| crystal | symmetry | case | measured | theory | calculated bandgap [eV] |
|---|---|---|---|---|---|
| Ni2SSe | P42/mcm | - | - | r2SCAN meta-GGA | 0.0 |
| tetragonal Al3 Co2 Cu1 | No. 123 | +0.75% biaxial strain in the (100) plane | - | DFT-LDA | 0.0 |
| orthorhombic La4 Ru1 Zn3 | No. 25 | - | - | HSE06 hybrid DFT | 0.0 |
| W3CrO12 | Cm | at 15 GPa | - | DFT (PBEsol) | 1.1 |
| orthorhombic Ge4 Si5 Sn1 | No. 44 | at 4 GPa | - | GW (G0W0 from HSE06) | 0.6 |
| cubic Al12 Mo1 | No. 204 | - | - | HSE06 hybrid DFT | 0.0 |
| orthorhombic In1 S3 Y1 | No. 36 | - | - | HSE06+D3(BJ) | 2.9 |
| tetragonal Al1 Ga1 Se2 | No. 140 | +1.5% biaxial strain in the (001) plane, other dimensions held | - | Hartree-Fock | 5.4 |
| L12 PtCo₃ | - | on the lattice of PtCu3 | - | r2SCAN meta-GGA | 0.0 |
| hexagonal Mg1 Te2 Zr1 | No. 194 | at 0.5 GPa | - | HSE06 hybrid DFT | 0.5 |
| tetragonal Ir4 Ni3 V1 | No. 139 | - | - | r2SCAN meta-GGA | 0.0 |
| monoclinic C₄H₁₀N₁₂O₈ | No. 15 | at 6 GPa | - | HSE06+D3(BJ) | 4.1 |
| hexagonal Al3 Ga2 N6 Na3 | No. 174 | - | - | r2SCAN meta-GGA | 0.0 |
| C5FeSe5 | C2/c | - | - | HSE06 hybrid DFT | 2.2 |
| tetragonal Ag6 Ge1 O8 S1 | No. 141 | +1% biaxial strain in the (001) plane | - | MS-PBEl | 0.0 |
| Nb6W5Ni | Immm | - | - | r2SCAN-L | 0.0 |
| trigonal S1 Se1 Sn2 Te2 | No. 156 | - | - | N12-SX | 0.0 |
| monoclinic Bi4 S1 Se7 | No. 8 | - | - | HSE06+D3(BJ) | 1.3 |
| tetragonal Hf1 Sc3 Zn4 | No. 123 | - | - | HSE03+SOC | 0.0 |
| rhombohedral Ba2 Bi1 La1 O6 | No. 148 | - | Ba2 Bi1 La1 O6 (phase not stated): optical gap = 1.77 eV (powder, diffuse reflectance) | HSE06 hybrid DFT | 3.8 |
| monoclinic As3 N5 | No. 15 | at 20 GPa | - | HSE06 hybrid DFT | 3.0 |
| tetragonal Ba1 Cd1 Na1 Sb1 | No. 129 | - | - | MS-PBEl | 0.0 |
| orthorhombic Cr2 Hf1 N1 | No. 38 | - | - | DFT (PBEsol) | 0.0 |
| rhombohedral Ca1 O2 Sr1 | No. 166 | -2% biaxial strain in the (0001) plane | - | DFT (PBEsol) | 3.2 |
| In2Ga3P5 | Imm2 | -1.6% biaxial strain in the (100) plane | Ga0.6In0.4P (alloy, F-43m): optical gap = 1.85 eV (continuous film 3-3.5 nm thick on GaP(111), ion-implanted and annealed, light absorption edge extrapolation) | DFT (PBEsol) | 1.1 |
| Ba2YInAg2S2Se4 | C2/m | +1.5% uniaxial strain along [100] | - | r2SCAN0 | 2.3 |
| hexagonal Cu5 Lu1 | No. 191 | on the lattice of LuNi5 | - | r2SCAN meta-GGA | 0.0 |
| orthorhombic Ba1 Ca5 O8 Zr1 | No. 71 | - | - | r2SCAN meta-GGA | 3.9 |
| tetragonal La1 Mn1 N1 Si1 | No. 129 | -1.2% uniaxial strain along [001] | - | HSE06 hybrid DFT | 0.0 |
| trigonal Al2 Sr2 Te5 | No. 164 | - | - | HSE06+D3(BJ) | 0.9 |
| rhombohedral Al2 As5 In3 | No. 166 | - | - | WC | 0.0 |
| orthorhombic Cr5 Fe3 | No. 65 | - | - | LDA (VWN) | 0.0 |